Within HSE06+SOC, conduction electrons in orthorhombic MgPd2PtO6 (Cmmm) is found to have an absolute Seebeck coefficient S(T = 600 K) at doping level N = 1e+18 cm⁻³ of 163 μV K⁻¹, an absolute Seebeck coefficient S(T = 600 K) at doping level N = 1e+19 cm⁻³ of -176 μV K⁻¹, an absolute Seebeck coefficient S(T = 600 K) at doping level N = 1e+20 cm⁻³ of -298 μV K⁻¹ and an absolute Seebeck coefficient S(T = 600 K) at doping level N = 1e+21 cm⁻³ of -176 μV K⁻¹.
SrPtIO6 (P312) was studied in DFT (r2SCAN), where its ΔEf equals -1.08 eV per atom.
orthorhombic Cs4U3S10 (Cmcm) was studied in r2SCAN+rVV10, where its average Cs Bader charge equals 0.82 e, its average U Bader charge equals 2.17 e and its average S Bader charge equals -0.98 e.
rhombohedral Pd12Cu6Au (R-3) was studied in DFT (r2SCAN), where its Au quadrupolar coupling constant CQ (absolute value) equals 21.4 MHz and its position of the highest-frequency peak in the gold NQR spectrum equals 10.7 MHz.
The Mössbauer hyperfine parameters of 193Ir in orthorhombic Nb3Rh3Ir2 (Pmmm) was studied in DFT (r2SCAN), where its Ir quadrupole splitting equals -0.55 mm/s, its Vzz at the Ir nucleus equals -3.39 ×10²¹ V/m² and its EFG asymmetry parameter η at the Ir site equals 0.62.
Within r2SCAN+rVV10 shifted to the HSE06 gap, triclinic C18H10Cl2N2O2 (P-1) is found to have an α_direct at λ = 589 nm of 11 per μm.
hexagonal Sc6FeBi2 (P-62m) was studied in DFT (r2SCAN), where its Curie point equals 181 K, its T_MFA equals 237 K, its Curie–Weiss θ equals 237 K and its magnon energy bandwidth equals 96 meV.
Within r2SCAN+SOC, tetragonal MnCoIr6 (P4/mmm) is found to have an orbital moment μL of Co for spins parallel to the c axis of 0.075 μB and an orbital magnetic moment of cobalt with spins along the a axis of 0.067 μB.